crystal & space group & theory & remark & result \\
\hline
tetragonal Sc2HfAl intermetallic & P4/mmm & r2SCAN meta-GGA & metallic, and in good metals electrons carry most of the heat & κe (Wiedemann–Franz, 300 K) 17 W/(m K); B/G ratio 1.64; speed of sound (longitudinal) 5.09 km s⁻¹; transverse wave speed cT 2.96 km s⁻¹; Debye-averaged speed of sound 3.28 km s⁻¹; TD 352 K; minimum lattice thermal conductivity κ_min 0.80 W/(m K) \\
rhombohedral SrZnAsCl & R-3m & r²SCAN+rVV10 & - & cell volume per atom 25 Å³ per atom \\